Calculated properties

formula; system; functional; Mg–Si interatomic distance for the new bond in the product structure [Å]
(111) face of silicon with one hydrogen atom chemisorbed on every outermost atom; reaction Si-H* + MgCp2 → Si-Mg(C5H5)* + CpH (ligand exchange on a hydrogen-ended surface), cell area 1.15 nm²; r2SCAN+rVV10; 2.55